Simulation summary

Calculations on a nearest-neighbor Si<sub>Al</sub>–Zr<sub>Al</sub> pair in wurtzite aluminum nitride (charge +1, spin 1/2, about C1 symmetry, nucleus: Al with 4 N at 1.88 to 1.90 Å, 3.28 Å from the atom with the most spin) with HSE06 (remark: the isotropic part lacks core polarization) yield a smallest-magnitude principal value of the ²⁷Al hyperfine tensor of 7.46 MHz, an intermediate-magnitude principal component of A(²⁷Al) of 8.33 MHz and a largest-magnitude principal component of A(²⁷Al) of 11.0 MHz.